First-principles data

formula, symmetry, theory, result
Lu2(CN2)3, R-3c, r2SCAN, Bader volume averaged over Lu sites 12.8 Å^3; Bader volume averaged over C sites 6.9 Å^3; Bader volume averaged over N sites 19.0 Å^3
Cr1 O6 Ta2, "C2/m, #12", r2SCAN+U, Bader volume averaged over Cr sites 10.7 Å^3; Bader volume averaged over Ta sites 9.6 Å^3; Bader volume averaged over O sites 13.7 Å^3
La1 Na1 Pb2 S4, "I4/mmm, #139", r2SCAN+rVV10, Bader volume averaged over Na sites 9.6 Å^3; Bader volume averaged over Pb sites 24.0 Å^3; Bader volume averaged over La sites 21.5 Å^3; Bader volume averaged over S sites 31.3 Å^3
Ga4 Mn3, "C2/m, #12", r2SCAN, Bader volume averaged over Mn sites 13.0 Å^3; Bader volume averaged over Ga sites 17.4 Å^3
Ag3 Ba2 Pd1, "Fmmm, #69", r2SCAN, Bader volume averaged over Ba sites 28.2 Å^3; Bader volume averaged over Pd sites 29.9 Å^3; Bader volume averaged over Ag sites 28.6 Å^3
Li4Mo5O17, P-1, r2SCAN, Bader volume averaged over Li sites 3.3 Å^3; Bader volume averaged over Mo sites 9.1 Å^3; Bader volume averaged over O sites 14.8 Å^3
Al17 Au3 La5, "I4mm, #107", r2SCAN, Bader volume averaged over La sites 23.3 Å^3; Bader volume averaged over Au sites 35.5 Å^3; Bader volume averaged over Al sites 17.8 Å^3
NiCo4S8, F-43m, r2SCAN, Bader volume averaged over Ni sites 12.5 Å^3; Bader volume averaged over Co sites 8.9 Å^3; Bader volume averaged over S sites 19.2 Å^3
Pd3 Pt1 Zn6, "P2_1/m, #11", r2SCAN, Bader volume averaged over Pd sites 17.0 Å^3; Bader volume averaged over Pt sites 19.0 Å^3; Bader volume averaged over Zn sites 11.8 Å^3
As1 Ca2 Cl3 Sr1, "P4/mmm, #123", r2SCAN+rVV10, Bader volume averaged over Sr sites 18.2 Å^3; Bader volume averaged over Ca sites 14.4 Å^3; Bader volume averaged over As sites 42.7 Å^3; Bader volume averaged over Cl sites 35.6 Å^3
Bi2 Si2 Ti5, "Cmce, #64", r2SCAN, Bader volume averaged over Ti sites 11.7 Å^3; Bader volume averaged over Si sites 21.4 Å^3; Bader volume averaged over Bi sites 31.6 Å^3
TiNb2Ga2, P4/mbm, r2SCAN, Bader volume averaged over Ti sites 12.3 Å^3; Bader volume averaged over Nb sites 17.4 Å^3; Bader volume averaged over Ga sites 17.9 Å^3
C9H12BIO5, "P-1, #2", r2SCAN+rVV10, Bader volume averaged over C sites 9.5 Å^3; Bader volume averaged over H sites 5.5 Å^3; Bader volume averaged over B sites 2.1 Å^3; Bader volume averaged over O sites 14.9 Å^3; Bader volume averaged over I sites 45.1 Å^3
Ir3 Zr7, "P6_3mc, #186", r2SCAN, Bader volume averaged over Zr sites 17.5 Å^3; Bader volume averaged over Ir sites 29.8 Å^3
Nd2 Sn1 Zn5, "Cmcm, #63", r2SCAN, Bader volume averaged over Nd sites 21.2 Å^3; Bader volume averaged over Zn sites 18.1 Å^3; Bader volume averaged over Sn sites 31.6 Å^3
In4 Ir2 Sc3, "P-6, #174", r2SCAN, Bader volume averaged over Sc sites 11.7 Å^3; Bader volume averaged over Ir sites 26.2 Å^3; Bader volume averaged over In sites 23.2 Å^3
Br6 Ca2 Hg1, "C2/m, #12", r2SCAN+rVV10, Bader volume averaged over Ca sites 13.6 Å^3; Bader volume averaged over Hg sites 21.3 Å^3; Bader volume averaged over Br sites 38.5 Å^3
La2 Mg1 Ru2, "C2/c, #15", r2SCAN, Bader volume averaged over La sites 23.9 Å^3; Bader volume averaged over Mg sites 8.2 Å^3; Bader volume averaged over Ru sites 30.3 Å^3
Co1 Ni1 Se4, "C2/m, #12", r2SCAN+rVV10, Bader volume averaged over Ni sites 10.4 Å^3; Bader volume averaged over Co sites 10.2 Å^3; Bader volume averaged over Se sites 21.7 Å^3
Co1 Cr2 Mn1 O6, "R3, #146", r2SCAN+U, Bader volume averaged over Co sites 8.9 Å^3; Bader volume averaged over Mn sites 6.9 Å^3; Bader volume averaged over Cr sites 7.7 Å^3; Bader volume averaged over O sites 11.0 Å^3
Cs1 Np1 O6 Ta1, "Imma, #74", r2SCAN+U, Bader volume averaged over Cs sites 38.9 Å^3; Bader volume averaged over Np sites 14.0 Å^3; Bader volume averaged over Ta sites 9.0 Å^3; Bader volume averaged over O sites 15.5 Å^3
Am1 B4 O8, "C2/c, #15", r2SCAN, Bader volume averaged over Am sites 15.7 Å^3; Bader volume averaged over B sites 1.1 Å^3; Bader volume averaged over O sites 11.4 Å^3
C4 Rh1 Y3, "Immm, #71", r2SCAN, Bader volume averaged over Y sites 13.8 Å^3; Bader volume averaged over Rh sites 17.8 Å^3; Bader volume averaged over C sites 13.1 Å^3
Au1 Mg5 Pt6, "Immm, #71", r2SCAN, Bader volume averaged over Mg sites 5.1 Å^3; Bader volume averaged over Pt sites 23.8 Å^3; Bader volume averaged over Au sites 19.0 Å^3
Hf3 Ni1 Ru2, "P4/mmm, #123", r2SCAN, Bader volume averaged over Hf sites 13.3 Å^3; Bader volume averaged over Ni sites 17.4 Å^3; Bader volume averaged over Ru sites 21.0 Å^3
Ga3 Hf3 Ti2, "P6_3/mcm, #193", r2SCAN, Bader volume averaged over Hf sites 17.6 Å^3; Bader volume averaged over Ti sites 11.9 Å^3; Bader volume averaged over Ga sites 22.8 Å^3
Ba1 Bi1 P2 Pd4, "P4/mmm, #123", r2SCAN, Bader volume averaged over Ba sites 26.7 Å^3; Bader volume averaged over Pd sites 19.6 Å^3; Bader volume averaged over Bi sites 24.2 Å^3; Bader volume averaged over P sites 21.1 Å^3
Bi1 P4 Y5, "R-3m, #166", r2SCAN, Bader volume averaged over Y sites 15.5 Å^3; Bader volume averaged over Bi sites 40.8 Å^3; Bader volume averaged over P sites 31.4 Å^3
Cu1 Hf1 Pt1 Zr1, "Amm2, #38", r2SCAN, Bader volume averaged over Hf sites 14.3 Å^3; Bader volume averaged over Zr sites 14.7 Å^3; Bader volume averaged over Pt sites 25.1 Å^3; Bader volume averaged over Cu sites 18.6 Å^3
Co3 Fe1 Ti2, "R-3m, #166", r2SCAN, Bader volume averaged over Ti sites 10.5 Å^3; Bader volume averaged over Fe sites 13.3 Å^3; Bader volume averaged over Co sites 13.9 Å^3
RbCmSe2, "R-3m, #166", r2SCAN+rVV10, Bader volume averaged over Rb sites 28.4 Å^3; mean atomic basin volume of curium from Bader analysis 20.9 Å^3; Bader volume averaged over Se sites 38.2 Å^3
Ge1 Mg3 Rh3, "R-3m, #166", r2SCAN, Bader volume averaged over Mg sites 5.7 Å^3; Bader volume averaged over Rh sites 25.4 Å^3; Bader volume averaged over Ge sites 18.4 Å^3